Simulation summary

[HSE06-D3(BJ)//r²SCAN+rVV10] α-cristobalite SiO₂(101) with 4.9 F atoms per nm², ligand transfer F* + CCl4 → Cl* + CFCl3, which hands Cl to a top Si atom (originally bonded to 3 O and 1 F), 1.63 nm² cell (remark: r2SCAN+rVV10 missed its lab check on barriers; the saddle may be that of another motion): E(TS) − E(adsorbed state) = 2.51 eV, saddle-point energy relative to the separated reactants = 2.14 eV, reverse barrier height referenced to the adsorbed products = 2.25 eV, overall barrier including desorption (largest rise from any state to a later one) = 2.51 eV